First-principles data

With HSE06, we obtain for the (Ga$_{Si}$ + Zr$_{Si}$) complex in low quartz (silica) (remark: the host may rearrange around Ga_Si–Zr_Si(+1)) an E$_b$ (Ga$_{Si}^{+}$ + Zr$_{Si}^{0}$ → (Ga$_{Si}$-Zr$_{Si}$)$^{+}$, isolated defects minus complex) of 0.28 eV.
With r2SCAN, we obtain for the (Mg$_{Hf}$ + Y$_{Hf}$) complex in ferroelectric orthorhombic hafnium oxide an E$_b$ (Mg$_{Hf}^{2-}$ + Y$_{Hf}^{-}$ → (Mg$_{Hf}$-Y$_{Hf}$)$^{3-}$, isolated defects minus complex) of -0.25 eV.
With HSE06, we obtain for the (O$_{i}$ + O$_{i}$) complex in monoclinic gallium oxide (remark: O_i–O_i(-4) may not be converged) an E$_b$ (n-type limit, E$_F$ = E$_c$, isolated defects minus complex) of -0.11 eV.
With r2SCAN, we obtain for the (C$_{O}$ + C$_{O}$) complex in monoclinic zirconia (remark: a level of C_O–C_O may be missing) an E$_b$ (C$_{O}^{+}$ + C$_{O}^{3+}$ → (C$_{O}$-C$_{O}$)$^{4+}$, isolated defects minus complex) of 4.45 eV, an E$_b$ (C$_{O}^{+}$ + C$_{O}^{+}$ → (C$_{O}$-C$_{O}$)$^{2+}$, isolated defects minus complex) of 5.81 eV, an E$_b$ (C$_{O}^{2-}$ + C$_{O}^{3+}$ → (C$_{O}$-C$_{O}$)$^{+}$, isolated defects minus complex) of 5.38 eV, an E$_b$ (C$_{O}^{2-}$ + C$_{O}^{2+}$ → (C$_{O}$-C$_{O}$)$^{0}$, isolated defects minus complex) of 4.61 eV, an E$_b$ (C$_{O}^{2-}$ + C$_{O}^{0}$ → (C$_{O}$-C$_{O}$)$^{2-}$, isolated defects minus complex) of 2.52 eV and an E$_b$ (C$_{O}^{2-}$ + C$_{O}^{2-}$ → (C$_{O}$-C$_{O}$)$^{4-}$, isolated defects minus complex) of -0.90 eV.
Calculations on Si on Al's site next to a vacancy of Al in θ-Al2O3 (C2/m) with PBE0 (remark: the host may rearrange around Si_Al–v_Al(+1)) yield an E$_b$ (Si$_{Al}^{+}$ + V$_{Al}^{0}$ → (Si$_{Al}$-V$_{Al}$)$^{+}$, isolated defects minus complex) of -0.17 eV.
With r2SCAN, we obtain for the (Si$_{Hf}$ + V$_{Hf}$) complex in HZO (HfZrO$_4$) (#7) (modeled as an ordered alloy) (remark: Si_Hf–v_Hf(+1) can rearrange into a lower defect; the host may rearrange around Si_Hf–v_Hf(+1); a lower state of Si_Hf–v_Hf(+1) may be missing; v_Hf(0) can rearrange into a lower defect; the host may rearrange around v_Hf(0); v_Hf can rearrange into a lower defect) an E$_b$ (Si$_{Hf}^{+}$ + V$_{Hf}^{0}$ → (Si$_{Hf}$-V$_{Hf}$)$^{+}$, isolated defects minus complex) of 1.40 eV.
Calculations on As on Si's site next to Pt on Si's site in diamond cubic Si (Fd-3m) with HSE06 yield an E$_b$ (As$_{Si}^{+}$ + Pt$_{Si}^{0}$ → (As$_{Si}$-Pt$_{Si}$)$^{+}$, isolated defects minus complex) of 0.52 eV, an E$_b$ (As$_{Si}^{+}$ + Pt$_{Si}^{-}$ → (As$_{Si}$-Pt$_{Si}$)$^{0}$, isolated defects minus complex) of 0.76 eV and an E$_b$ (As$_{Si}^{+}$ + Pt$_{Si}^{-}$ + e⁻ → (As$_{Si}$-Pt$_{Si}$)$^{-}$, isolated defects minus complex) of 0.90 eV.